Crystal  Symmetry  System  Method  Remark  Result
Zr2IrRu3  R-3m  -  SCAN  doubtful: the average over energy may be far from the value at the Fermi level itself, and can even change the other way  density of states within about 0.2 eV of the Fermi level 1.056 states/eV per atom
CCl3F3Ge  C2/m  uniaxial strain ε = +2% along [100]  GW (G0W0 from r²SCAN)  -  calculated smallest direct gap 8.791 eV